LDA+U predicts that In$_2$NbO$_8$V in I$\bar{4}$, No. 82 (remark: doubtful: it includes the strain energy of another functional's geometry) has an energy of mixing from InVO4 and InNbO4 in the I41/a structure of -2.982 meV/atom.